Within HSE06-D3(BJ) on r2SCAN+rVV10 geometries, a bilayer of GaSe-type GaInS2 (S-Ga-In-S from the bottom) on SnSe2 sliding from AbC AccA to AbC BaaB stacking (sites lettered from the bottom, anions in capitals, strained to a common lattice) (remark: not checked against measurements) is found to have a change in the electrostatic potential step (vacuum above minus below) of -24.3 mV and a switchable 2D polarization (half the magnitude of the change in the vertical dipole per area) of 0.108 pC/m.